DFT results

amorphous indium gallium zinc oxide with an atomic ratio of In:Ga:Zn = 2:1:3, O atom (bonded to 4 In; 3.71 Å from the defect) at interstitial H (charge -1; as a hydroxyl; nearest metals In at 2.3 Å, In at 2.5 Å, Zn at 2.5 Å, Zn at 2.6 Å and Zn at 2.7 Å)
functional: HSE06 on r2SCAN geometries
remark: such values missed their lab check; a learned potential made the glass; metals trap two of the electrons, and in HSE06 such forms are almost never as stable as charge +1
electric quadrupole coupling constant C_Q of the O-17 nucleus: -1.41 MHz